Calculated properties

Within PET-OMat-S (machine-learned potential), Ti₄CuInN₂ [P6̄m2, No. 187] is found to have a formation energy of -1.02 eV atom⁻¹.